Calculations on WVS₄ (space group Cm) with PBE+D3(BJ) yield an average V-site bond length (6 nearest neighbors) of 2.353 Å.
Calculations on Si5C3Ge2 (space group I-4m2) with PBEsol yield a heat of formation of 0.21 eV per atom.
In the lab, unstrained PbS (rocksalt, Fm-3m) shows a smallest direct gap of 0.41 eV (300 K). With rev-vdW-DF2, we obtain for lead sulfide (space group No. 63) (in the unit cell of SnS) (remark: doubtful) a calculated direct band gap of 1.165 eV.
With PBEsol, we obtain for LaNi2 (space group P6/mmm) a DOS within ~0.2 eV of E$_{F}$ of 1.108 states/eV per atom and an average electron speed at the Fermi level of 2.178 10⁵ m/s.
Calculations on WMoO6 (space group P4/mmm) (at 8 GPa) with vdW-DF-cx yield a DOS within ~0.2 eV of E$_{F}$ of 0.099 states/eV per atom.
Calculations on ReVS₄ (space group P3̄m1) with PBE+D3(BJ) yield a DOS within ~0.4 eV of E$_{F}$ of 0.687 states/eV per atom, a spin polarization P close to the Fermi level of -6.20 % and a largest local spin magnetic moment μ$_{spin}$ of 0.540 μB.
With SCAN, we obtain for Heusler Co$_{2}$ZnGe a calculated band gap of 0.00 eV.
With PET-OMAD-S+D3(BJ) (machine-learned potential), we obtain for Al$_{2}$AsSb (space group No. 115) a volume of 25.1 Å3/atom.
With MACE-MPA-0 (machine-learned potential), we obtain for Al$_{3}$InO$_{6}$ (space group No. 8) a volume of 10.7 Å3/atom.
With r2SCAN, we obtain for RuTiO$_{4}$ (space group No. 113) (biaxial ε$_{∥}$ = -1%, (100) plane) a DOS within ~0.4 eV of E$_{F}$ of 0.475 states/eV per atom, a strain energy per atom of 1.543 meV atom⁻¹ and an average in-plane stress (tensile positive) of -2.216 GPa.
Calculations on AlGa$_{3}$SbAs$_{3}$ (space group No. 6) with SevenNet-0 (machine-learned potential) yield a bulk modulus B$_{0}$ of 53 GPa.
With PBE, we obtain for KMgLaMoO6 (space group F-43m) (remark: doubtful) a directionally averaged hole effective mass (harmonic mean) of 1.528 m0.
Calculations on Pb3CdS4 (space group Pmmm) with RPBE yield a calculated band gap of 0.18 eV.
Calculations on MgCdZnO3 (space group Cm) (+0.5% biaxial strain in the (001) plane) with MACE-MPA-0 (machine-learned potential) yield a strain energy per atom of 0.265 meV atom⁻¹ and an average in-plane stress (tensile positive) of 0.616 GPa.
With GFN1-xTB (tight binding), we obtain for Ti$_{2}$NiS$_{2}$Se$_{2}$ (space group No. 8) (remark: doubtful: it relaxed to a cell whose proportions differ from the given one's by over 8%) a wavenumber of the lowest-lying optical phonon at the Brillouin zone centre (negative if imaginary) of 92.81 1/cm.
With PBEsol, we obtain for Pt$_{5}$CoFe$_{4}$ (space group No. 123) (-1.5% [100] uniaxial strain) a DOS within ~0.2 eV of E$_{F}$ of 0.726 states/eV per atom, a spin polarization P close to the Fermi level of -40.83 %, a largest local spin magnetic moment μ$_{spin}$ of 2.862 μB and a uniaxial stress (tension positive) of -6.362 GPa.